Simulation summary

formula & space group & case & method & remark & result \\
\hline
hafnium zirconate & Pc, monoclinic & Y on the Zr site paired with a vacant O site (Y_Zr–Va_O), polar orthorhombic phase, Hf and Zr in alternate (001) planes, charge +2, spin 1/2, on the O site with 1 Hf and 2 Zr at a mean 2.11 Å, about C1 symmetry, nucleus: Hf with 7 O at 2.07 to 2.24 Å, 2.11 Å from the atom with the most spin & HSE06 hybrid DFT & - & Voronoi spin population of the atom -0.007 electrons; atomic p spin population ρp (PAW sphere) -0.001 electrons; integrated d spin density inside the atomic PAW sphere -0.007 electrons \\
rutile titanium(IV) oxide & - & Rh on the Ti site (Rh_Ti), charge +1, spin 1, about Cs symmetry, nucleus: Ti with 6 O at 1.82 to 2.16 Å, 3.66 Å from the atom with the most spin, mean of 2 alike & HSE06 hybrid DFT & hardly checked against measurements for such a metal & smallest-magnitude principal value of the ⁴⁷Ti hyperfine tensor -0.17 MHz; intermediate-magnitude principal value of the ⁴⁷Ti hyperfine tensor 0.72 MHz; ⁴⁷Ti hyperfine matrix eigenvalue with the largest absolute value 0.79 MHz; core spin-polarisation contribution to the ⁴⁷Ti Fermi contact term -0.17 MHz \\
monoclinic zirconium(IV) oxide & - & Ge on the Zr site (Ge_Zr), uncharged & HSE06 hybrid DFT & - & interatomic distance r(Ge–O) to the 7th closest O atom 2.86 Å; k_stretch(Ge–O) for the 7th nearest O -1.7 eV/Å² \\
periclase (magnesium monoxide) & - & Rh on the Mg site (Rh_Mg), charge 0, spin 1/2, about D4h symmetry, nucleus: Mg with 6 O at 2.09 to 2.10 Å, 4.22 Å from the atom with the most spin, mean of 4 alike & PBEsol on HSE06 geometries & the isotropic part lacks core polarization & ²⁵Mg isotropic hyperfine coupling constant -0.94 MHz; ²⁵Mg axial hyperfine parameter b (A∥ = a + 2b) -0.10 MHz \\
lateral Pt diffusion within the coincidence-lattice interface of Cu(111) on N-terminated TiN(111) & - & 4:3 heterointerface supercell, azimuthal angle 30°, misfit strain of -2.4% and -2.4% accommodated in TiN & r2SCAN meta-GGA & this method missed its lab check; an idealized interface & solute segregation energy from the preferred site in bulk copper (negative for binding) 0.01 eV \\
amorphous InGaZnO4 surface with 6.9 OH groups per square nanometer & - & reaction O-H* + ZnMe2 → O-ZnMe* + CH4 (first ligand exchange), 1.16 nm² supercell & r2SCAN+rVV10 & one patch of a glass that a learned potential made & zero-point energy correction to the activation barrier from the adsorbed state -0.11 eV; ZPE(TS) − ZPE(separated reactants) -0.07 eV; ΔE_ZPE for reactant adsorption before reaction 0.04 eV; zero-point contribution to the reaction energy, with reactants and products each at infinite separation 0.00 eV \\
cubic Y2O3 & Ia-3 & Al on Y's site, charge -1, C1 but nearly C2 symmetry, local vibrational mode: the only one found about its light atoms, mostly of atoms other than the defect's Al & r2SCAN meta-GGA & may lie within the host's longitudinal optical band & fractional contribution to the mode's kinetic energy from the larger contributor of 2 oxygen atoms 1.85 Å from the defect's aluminum 0.17; normalised kinetic energy distribution (KED) weight of the O atom contributing more to the mode out of 2 nearby 0.12; mode kinetic energy fraction on the smaller contributor of 2 nearby O atoms 0.12; KE(defect Al)/KE(mode) 0.09; fractional contribution to the mode's kinetic energy from the smaller contributor of 2 oxygen atoms 1.85 Å from the defect's aluminum 0.05 \\
β-Si3N4(0001) functionalized with NH2 at 6.0/nm² and NH at 6.0/nm² & - & gain peak (mostly the N-H stretch of weakly hydrogen-bonded NH bonded to two Si) in the infrared difference spectrum (after less before, reacting groups only, field normal to the surface, 20 cm-1 line width) of the step N-H* + N-Hf(NH2)3* → (N)2Hf(NH2)2* + NH3 (earlier: HfCl4 binds at N-H and loses Cl as HCl, then NH3 replaces the grafted group's Cl with NH2, releasing HCl (three times)), cell area 1.5 nm² & r2SCAN+rVV10 & such values missed their lab check in r2SCAN+rVV10; the product may have lower forms & harmonic frequency 3439 cm⁻¹ \\
LiF & Fm-3m & in tension along [111], other stresses relaxed & r2SCAN meta-GGA & - & small-strain Young's modulus 164 GPa \\
polar orthorhombic Hf0.5Zr0.5O2(111) thin film (space group Pca2_1) with rhodium (111) top and bottom electrodes shorted together & - & 6 cation planes thick, ordered alloy, fcc Rh strained to fit the film, abrupt single-domain model, polarization counted from cubic fluorite, with 1/2 O removed and 1/2 N added for each outermost cation at its top interface, polarized toward the top interface & RPBE on r2SCAN+rVV10 geometries & not checked against measurements & out-of-plane electric field E_film (negative if opposed to the polarization P) -1.7 MV/cm \\
interstitial O near the SiO2/Si0.75Ge0.25(110) interface, with the Si0.75Ge0.25 strained to Si & - & 0.3 Å deep in Si0.75Ge0.25 from interface 1, bonded to 2 Si in the 0 charge state and to 2 Si in the -2 state & TASK & one site in one model; one charge is only metastable; its rebonding leaves an atom further out short of a bond; the same calculation in HSE06 missed its lab check & ε(0/-1) − E_VBM, Si0.75Ge0.25 4.12 eV; ε(-1/-2) − E_VBM, Si0.75Ge0.25 0.84 eV \\
IrAl & Pm-3m & Rh migration by the vacancy mechanism, on Ir's site, paired with a vacancy of Ir & PBEsol on r2SCAN geometries & not checked against measurements & solute–vacancy binding enthalpy at 0 K (positive when the pair is bound) -0.01 eV \\
(100) HfF4 surface & - & reaction Hf(N2H4)* + N2H4(g) → Hf(N2H4)2* at a top Hf atom (originally bonded to 6 F), 1.52 nm² surface cell & HSE06-D3(BJ)//r2SCAN+rVV10 & not checked against measurements & ΔE of ligand uptake -1.25 eV \\
a single Cl adatom on monolayer WS2 & - & - & r2SCAN+rVV10 & - & dTS(ad–S), shortest, lowest-barrier hop 3.04 Å; vertical distance above the clean surface's outermost atom at the saddle of the minimum-barrier hop 2.53 Å; Bader charge at the saddle point for the most favorable hop -0.35 e; adatom spin moment magnitude (Hirshfeld) at the lowest-barrier hopping saddle point 0.53 μB \\
α-quartz silicon(IV) oxide & P3221, trigonal & Zr on the Si site paired with Cu in an interstitial position (Zr_Si–Cu_i), charge +2, spin 1/2, about C1 symmetry, nucleus: Zr with 4 O at 1.88 to 2.06 Å, part of the defect, 3.0 Å from the atom with the most spin & HSE06 hybrid DFT & - & Voronoi spin population of the atom -0.003 electrons; spin-up minus spin-down s occupation in the atom's PAW sphere -0.001 electrons; integrated d spin density inside the atomic PAW sphere -0.003 electrons \\
a-SiCN:H (21 at.% H, Si46N32C26H28) & - & reaction Si-N + H2 → Si-H + H-N of one molecule with one Si-N bond, one representative 1.81 Å bond, attacked Si coordinated by 3 N and 1 C, leaving N by 3 Si at 113° and 121° to that bond & r2SCAN+rVV10 & not checked against measurements; the glass is a bond-switching model; other bonds change too; this glass's gap and easiest reactions may be those of defects & energy of the pre-reaction complex relative to the gas-phase molecule and the bare glass 0.57 eV \\